amorphous Sn68In21Al11 oxide; r²SCAN+rVV10 (remark: a learned potential made the glass); optical relative permittivity ε_opt: 4.21; ε(0): 14.8
amorphous Si-Ge-Se-S (29 at.% Ge, 22 at.% Se and 19 at.% S, balance Si); r²SCAN+rVV10 (remark: a learned potential made the glass); optical relative permittivity ε_opt: 9.32; ε(0): 12.3
amorphous Al-P-O (cation ratio Al:P = 80:20); r²SCAN+rVV10 (remark: a learned potential made the glass); optical relative permittivity ε_opt: 2.54; ε(0): 6.29
amorphous Zn54In31Al15 oxide; r²SCAN+rVV10 (remark: a learned potential made the glass); optical relative permittivity ε_opt: 4.07; ε(0): 13.2
amorphous Al21.1Hf16.4Sc4.6O30.7N27.2; r²SCAN+rVV10 (remark: a learned potential made the glass); optical relative permittivity ε_opt: 4.76; ε(0): 17.8
amorphous zinc tin indium tungsten oxide (Zn0.36Sn0.31In0.2W0.13O1.67); r²SCAN+rVV10 (remark: a learned potential made the glass); optical relative permittivity ε_opt: 4.29; ε(0): 15.4
amorphous tantalum hafnium yttrium oxide (Ta0.68Hf0.18Y0.14O2.27); r²SCAN+rVV10 (remark: a learned potential made the glass); optical relative permittivity ε_opt: 4.24; ε(0): 18.7
amorphous Al29.7Hf6.6Si2.7O56N4.9; r²SCAN+rVV10 (remark: a learned potential made the glass); optical relative permittivity ε_opt: 3.23; ε(0): 11.0
amorphous aluminum silicon oxide (Al0.59Si0.41O1.705); r²SCAN+rVV10 (remark: a learned potential made the glass); optical relative permittivity ε_opt: 2.48; ε(0): 6.19
amorphous ITO (In:Sn = 77:23); r²SCAN+rVV10 (remark: a learned potential made the glass); optical relative permittivity ε_opt: 4.46; ε(0): 15.9
amorphous hafnium zirconium lanthanum aluminum oxide (Hf0.38Zr0.29La0.21Al0.12O1.835); r²SCAN+rVV10 (remark: a learned potential made the glass); optical relative permittivity ε_opt: 4.23; ε(0): 20.9
amorphous silicon aluminum phosphorus oxide (Si0.49Al0.32P0.19O1.935); r²SCAN+rVV10 (remark: a learned potential made the glass); optical relative permittivity ε_opt: 2.23; ε(0): 4.47
amorphous indium zinc zirconium oxide (In0.55Zn0.24Zr0.21O1.485); r²SCAN+rVV10 (remark: a learned potential made the glass); optical relative permittivity ε_opt: 4.40; ε(0): 18.3
amorphous zinc aluminum indium silicon oxide (Zn0.55Al0.26In0.13Si0.06O1.255); r²SCAN+rVV10 (remark: a learned potential made the glass); optical relative permittivity ε_opt: 3.55; ε(0): 10.9
amorphous Ge22As14Se53Te11; r²SCAN+rVV10 (remark: a learned potential made the glass); optical relative permittivity ε_opt: 7.68; ε(0): 11.6
amorphous lead niobium bismuth oxide (Pb0.38Nb0.32Bi0.3O1.63); r²SCAN+rVV10 (remark: a learned potential made the glass); optical relative permittivity ε_opt: 4.79; ε(0): 27.9
amorphous Si29.1Al7.7O49.9N13.3; r²SCAN+rVV10 (remark: a learned potential made the glass); optical relative permittivity ε_opt: 2.68; ε(0): 5.92
amorphous tantalum tungsten germanium oxide (Ta0.56W0.25Ge0.19O2.53); r²SCAN+rVV10 (remark: a learned potential made the glass); optical relative permittivity ε_opt: 3.74; ε(0): 14.7
amorphous silicon zinc strontium oxide (Si0.58Zn0.33Sr0.09O1.58); r²SCAN+rVV10 (remark: a learned potential made the glass); optical relative permittivity ε_opt: 2.60; ε(0): 6.81
amorphous Zn65In35 oxide; r²SCAN+rVV10 (remark: a learned potential made the glass); optical relative permittivity ε_opt: 4.50; ε(0): 14.8
amorphous ITZO (Sn:Zn:In = 56:23:21); r²SCAN+rVV10 (remark: a learned potential made the glass); optical relative permittivity ε_opt: 4.33; ε(0): 14.8
amorphous Zr34.2La3.8O37.8N24.2; r²SCAN+rVV10 (remark: a learned potential made the glass); optical relative permittivity ε_opt: 5.95; ε(0): 29.9
amorphous hafnium aluminum oxide (Hf0.63Al0.37O1.815); r²SCAN+rVV10 (remark: a learned potential made the glass); optical relative permittivity ε_opt: 3.91; ε(0): 17.1
amorphous tin indium silicon oxide (Sn0.52In0.38Si0.1O1.81); r²SCAN+rVV10 (remark: a learned potential made the glass); optical relative permittivity ε_opt: 4.13; ε(0): 14.0
amorphous Zr53Ba47 oxynitride with 30% N; r²SCAN+rVV10 (remark: a learned potential made the glass); optical relative permittivity ε_opt: 4.62; ε(0): 20.3
amorphous aluminum hafnium strontium oxide (Al0.75Hf0.15Sr0.1O1.525); r²SCAN+rVV10 (remark: a learned potential made the glass); optical relative permittivity ε_opt: 3.03; ε(0): 10.2
amorphous Si30.6B9.1O31.4N29; r²SCAN+rVV10 (remark: a learned potential made the glass); optical relative permittivity ε_opt: 2.95; ε(0): 5.49
amorphous Se-Ge-Te (35 at.% Ge and 27 at.% Te, balance Se); r²SCAN+rVV10 (remark: a learned potential made the glass); optical relative permittivity ε_opt: 9.99; ε(0): 16.4
amorphous zirconium hafnium lutetium titanium oxide (Zr0.51Hf0.29Lu0.12Ti0.08O1.94); r²SCAN+rVV10 (remark: a learned potential made the glass); optical relative permittivity ε_opt: 4.64; ε(0): 21.8
amorphous hafnium aluminum tantalum oxide (Hf0.46Al0.29Ta0.25O1.98); r²SCAN+rVV10 (remark: a learned potential made the glass); optical relative permittivity ε_opt: 4.03; ε(0): 16.2
amorphous C-B-N (26 at.% B and 26 at.% N, balance C, 3.254 g/cc); r²SCAN+rVV10 (remark: a learned potential made the glass; the glass is under strong stress); optical relative permittivity ε_opt: 8.71; ε(0): 11.8
amorphous Ga29Sb18Se29S24; r²SCAN+rVV10 (remark: a learned potential made the glass); optical relative permittivity ε_opt: 9.21; ε(0): 17.6